r2SCAN+rVV10 run on Ni₂H (space group P-3m1), neutral H monovacancy, supercell of 27 atoms finished: mean density of states in a window of roughly ±0.4 eV centred on EF = 1.050 states/eV per atom, near-EF spin polarization = -63.50 %, total magnetic moment per cell = 7.65 μB, maximum spin magnetic moment on a single atom = 0.585 μB
r2SCAN meta-GGA run on Be2GeSiAs3P (space group P1) finished: incompressibility = 84 GPa